Calculated properties

compound & space group & system & functional & remark & result \\
\hline
Rh3Pt & P63/mmc & neutral Rh-on-Pt antisite, 24-atom cell & DFT-PBEsol & - & density of states within about 0.4 eV of the Fermi level 1.752 states/eV per atom \\
HfSr$_6$O$_8$ & Fm$\bar{3}$m & - & DFT-r2SCAN & doubtful & hole mass (harmonic mean over directions) 1.352 m_e \\
Cd$_3$ZnPt$_2$Pd$_6$ & I4mm & - & HSEsol & - & density of states within about 0.4 eV of the Fermi level 0.429 states/eV per atom \\
GaPt$_4$Pd$_2$La$_2$ & C2 & - & rMS-RPBEl & - & calculated band gap 0.0 eV \\